Calculated properties

compound & system & theory & remark & result \\
\hline
amorphous SiO2 with 4.1 Si-CH3 per nm² & O atom (in C3H6O2; bonded to C, and to Si of the surface) of reacted EtCOOH (turned into C4H9O2 (with CH3 from the slab, on Si)), coverage 0.69 per nm² & r2SCAN ΔSCF on r2SCAN+rVV10 geometries & its lab check passed, but had no case like this; one small patch, and a learned potential made the glass; other products may be lower & E$_B$(O 1s) (adsorbate-free surface E$_{vac}$ = 0, calibrated to one experimental line) 537.01 eV; O 1s core-level shift with respect to the substrate line -0.32 eV; ΔBE_initial(O 1s) vs. substrate peak -0.29 eV; O 1s final-state shift vs. the substrate line -0.03 eV \\
4H-SiC(000$\bar{1}$) with a full monolayer of hydrogen atop the surface carbon atoms & O atom (in OH; bonded to H, and to C of the surface) of reacted atomic O (turned into OH (with H from the slab, on C)), adsorbed at an areal density of 1.02/nm² & r2SCAN ΔSCF on r2SCAN+rVV10 geometries & other products may be lower & E$_B$(O 1s) (adsorbate-free surface E$_{vac}$ = 0, calibrated to one experimental line) 536.06 eV \\
clean monoclinic HfO$_2$($\bar{1}$11) slab & surface O atom (bonded to 3 Hf, and to Hf of the adsorbate; 0.4 Å below the adsorbate-free surface's top heavy atom) beside intact adsorbed Hf(NEtMe)4, adsorbed at an areal density of 0.76/nm² & HSE06 ΔSCF on r2SCAN+rVV10 geometries & its lab check passed, but had no case like this & E$_B$(O 1s) (adsorbate-free surface E$_{vac}$ = 0, calibrated to one experimental line) 535.25 eV; O 1s core-level shift with respect to the substrate line -0.24 eV \\
monoclinic HfO2(010) between W(110) electrodes & O atom (bonded to 1 W at 1.97 Å and 2 Hf at 2.02 to 2.07 Å; 2.0 Å into the monoclinic HfO2(010) from the electrode's outer plane) in a stack & PBEsol ΔSCF on r2SCAN geometries & atoms' shifts narrowly missed their lab check; one small model of the interface; the oxide's binding energies are probably too high & oxygen 1s photoelectron binding energy E$_b$ below the Fermi level, calibrated to one experimental reference line 530.73 eV \\
pristine RuAl(110) & O atom (in C4O4W; bonded to C, and to Ru of the surface; O-C 1.19 Å, O-surface Ru 2.29 Å) of reacted W(CO)6 (split into C4O4W (on Al and Ru) and 2 × CO (on Ru)), adsorbed at an areal density of 1.00/nm² & RPBE ΔSCF on r2SCAN+rVV10 geometries & its lab check passed, but had no case like this; other products may be lower & binding energy of the O 1s photoemission line (zero at the Fermi level, calibrated using one measured line) 531.63 eV \\
hydroxylated α-Al2O3(1-102), with 4.1 terminal OH and 4.1 bridging OH per nm² & surface O atom (bonded to 4 Al; 2.3 Å below the surface's top heavy atom; one of 10 alike) & PBEsol ΔSCF on r2SCAN+rVV10 geometries & - & O 1s binding energy (referenced to the vacuum level, calibrated to one measured line) 535.93 eV; O 1s core-level shift with respect to the substrate line 0.07 eV \\
m-phase HfO$_2$(010) film between TiN(001) contacts & O atom (bonded to 1 Ti at 1.79 Å and 1 Hf at 1.99 Å with an angle of 148°; bonded to the added Ti; 4.2 Å into the monoclinic HfO2(010) from the electrode's outer plane) at Ti on Hf's site (3.3 Å into the monoclinic HfO2(010) from the electrode's outer plane) in a stack & PBEsol ΔSCF on r2SCAN geometries & atoms' shifts narrowly missed their lab check; one small model of the interface; the stack has a lower, rebuilt form; includes a wider rearrangement of the stack; the oxide's binding energies are probably too high & oxygen 1s photoelectron binding energy E$_b$ below the Fermi level, calibrated to one experimental reference line 530.95 eV \\
bare Cu(111) & O atom (bonded to H, and to 3 Cu of the surface) of intact adsorbed OH, coverage 1.14 per nm² & r2SCAN ΔSCF on r2SCAN+rVV10 geometries & - & binding energy of the O 1s photoemission line (zero at the Fermi level, calibrated using one measured line) 531.16 eV \\
TiN(111) slab capped by a complete O plane in place of the next N plane, with one O–H bond per three capping O atoms & surface O atom (bonded to 3 Ti; 0.1 Å below the adsorbate-free surface's top heavy atom) beside reacted 1,3-dimethylimidazol-2-ylidene (turned into C5H9N2 (with H from the slab, with no bond to the surface)), adsorbed at an areal density of 1.08/nm² & PBEsol ΔSCF on r2SCAN+rVV10 geometries & its lab check passed, but had no case like this; an idealized termination; other products may be lower; the hole is probably overscreened in this small cell & binding energy of the O 1s photoemission line (zero at the Fermi level, calibrated using one measured line) 530.20 eV \\
pristine NiAl(110) & O atom (in C5MoO5; bonded to C; one of 5 alike) of reacted Mo(CO)6 (split into C5MoO5 (on Al and Ni) and CO (on Ni)), adsorbed at an areal density of 1.08/nm² & r2SCAN ΔSCF on r2SCAN+rVV10 geometries & its lab check passed, but had no case like this; other products may be lower & binding energy of the O 1s photoemission line (zero at the Fermi level, calibrated using one measured line) 532.48 eV \\
a-Al$_2$O$_3$ between two TiN(001) contacts (5.2 extra O/nm²) & O atom (bonded to 2 Al at 1.83 to 1.91 Å and 1 Y at 2.26 Å; bonded to the added Y; 4.2 Å into the amorphous Al2O3 from the electrode's outer plane) at Y on Al's site (3.6 Å into the amorphous Al2O3 from the electrode's outer plane) in a stack & LAK ΔSCF on r2SCAN geometries & atoms' shifts narrowly missed their lab check; one small model of the interface; the stack has a lower, rebuilt form; includes a wider rearrangement of the stack; atoms move off their sites; the oxide's binding energies are probably too high & oxygen 1s photoelectron binding energy E$_b$ below the Fermi level, calibrated to one experimental reference line 529.96 eV \\
clean Co(0001) & O atom (bonded to C, and to 3 Co of the surface; accepting an H bond from O) of intact adsorbed acetylacetone (enol), adsorbed at an areal density of 1.19/nm² & r2SCAN ΔSCF on r2SCAN+rVV10 geometries & its lab check passed, but had no case like this & binding energy of the O 1s photoemission line (zero at the Fermi level, calibrated using one measured line) 531.36 eV \\
hydroxylated monoclinic ZrO2(-111), with 4.5 bridging OH per nm² & O atom (bonded to H and C, and to Zr of the surface; donating an H bond to O) of intact adsorbed MeOH, coverage 0.75 per nm² & r2SCAN ΔSCF on r2SCAN+rVV10 geometries & its lab check passed, but had no case like this; a bond of the surface opens & E$_B$(O 1s) (adsorbate-free surface E$_{vac}$ = 0, calibrated to one experimental line) 537.35 eV; O 1s core-level shift with respect to the substrate line 2.69 eV; ΔBE_initial(O 1s) vs. substrate peak 1.35 eV; O 1s final-state shift vs. the substrate line 1.34 eV \\
(010)-oriented β-Ga$_2$O$_3$ with a hydroxylated surface (terminal OH: 5.8 × 10¹⁴ cm⁻², bridging OH: 5.8 × 10¹⁴ cm⁻²) & surface O atom (bonded to H and Ga, and to Hf of the adsorbate; 0.3 Å below the adsorbate-free surface's top heavy atom) beside the adsorbed product of the step O-H* + Hf(NMe2)4 → O-Hf(NMe2)3* + HNMe2, adsorbed at an areal density of 0.73/nm² & PBEsol ΔSCF on r2SCAN+rVV10 geometries & its lab check passed, but had no case like this; the product may have lower forms & E$_B$(O 1s) (adsorbate-free surface E$_{vac}$ = 0, calibrated to one experimental line) 537.08 eV; O 1s core-level shift with respect to the substrate line 1.31 eV \\
non-crystalline InGaZnO$_4$ carrying 6.9 OH per nm² of surface & O atom (in HMoO3; bonded to Mo, and to Ga of the surface) of the adsorbed product of the step O-MoO2Cl* + H2O → O-MoO2(OH)* + HCl (earlier: MoO2Cl2 binds at O-H and loses Cl as HCl), adsorbed at an areal density of 0.86/nm² & PBEsol ΔSCF on r2SCAN+rVV10 geometries & its lab check passed, but had no case like this; one small patch, and a learned potential made the glass; the surface is metastable, as it has a lower form; the product may have lower forms & E$_B$(O 1s) (adsorbate-free surface E$_{vac}$ = 0, calibrated to one experimental line) 536.08 eV; O 1s core-level shift with respect to the substrate line 1.43 eV \\
(2×1)-reconstructed Si(100) surface with one Si–OH and one Si–H per dimer, all Si–OH on the same side of the row & O atom (bonded to C and Hf; accepting an H bond from O; one of 4 alike) of intact adsorbed Hf(OMe)4, adsorbed at an areal density of 0.85/nm² & r2SCAN ΔSCF on r2SCAN+rVV10 geometries & its lab check passed, but had no case like this & E$_B$(O 1s) (adsorbate-free surface E$_{vac}$ = 0, calibrated to one experimental line) 535.94 eV \\
Ir(111), with a quarter layer of O in fcc hollows (2×2) & surface O atom (bonded to Ir, and to Si of the adsorbate; 0.8 Å above the adsorbate-free surface's top heavy atom) beside reacted SiH2 (split into SiH (on Ir and O) and H (on Ir)), coverage 0.98 per nm² & RPBE ΔSCF on r2SCAN+rVV10 geometries & its lab check passed, but had no case like this; other products may be lower & binding energy of the O 1s photoemission line (zero at the Fermi level, calibrated using one measured line) 529.11 eV \\
bare Ru(0001) & O atom (in C4H10AlO; bonded to C and Al, and to Ru of the surface) of reacted AlMe2(OiPr) (split into C4H10AlO (on Ru) and CH3 (on Ru)), coverage 0.99 per nm² & r2SCAN ΔSCF on r2SCAN+rVV10 geometries & its lab check passed, but had no case like this; other products may be lower & binding energy of the O 1s photoemission line (zero at the Fermi level, calibrated using one measured line) 531.12 eV \\
hydroxylated h-La$_2$O$_3$(0001) with 10.0 OH nm⁻² & surface O atom (bonded to 3 La, and to Mo of the adsorbate; 0.7 Å below the adsorbate-free surface's top heavy atom) beside the adsorbed product of the step O-H* + MoO2Cl2 → O-MoO2Cl* + HCl, adsorbed at an areal density of 0.83/nm² & PBEsol ΔSCF on r2SCAN+rVV10 geometries & its lab check passed, but had no case like this; one of several forms of this termination; the surface is metastable, as it has a lower form; the product may have lower forms; a little less sure, as it converged slowly & E$_B$(O 1s) (adsorbate-free surface E$_{vac}$ = 0, calibrated to one experimental line) 534.21 eV \\
monoclinic HfO2(010) between Pt(111) electrodes & O atom (bonded to 4 Hf at 2.13 to 2.31 Å; 4.2 Å into the monoclinic HfO2(010) from the electrode's outer plane) in a stack & LAK ΔSCF on r2SCAN geometries & atoms' shifts narrowly missed their lab check; one small model of the interface; the oxide's binding energies are probably too high & oxygen 1s photoelectron binding energy E$_b$ below the Fermi level, calibrated to one experimental reference line 530.13 eV \\
Mo(110)-(2×1)-O (θ = 1/2, 3-fold hollow sites) & surface O atom (bonded to 3 Mo, and to Si of the adsorbate; 0.3 Å above the adsorbate-free surface's top heavy atom) beside reacted SiH4 (split into SiH3 (on O) and H (on Mo)), adsorbed at an areal density of 0.89/nm² & PBEsol ΔSCF on r2SCAN+rVV10 geometries & its lab check passed, but had no case like this; other products may be lower & binding energy of the O 1s photoemission line (zero at the Fermi level, calibrated using one measured line) 531.84 eV \\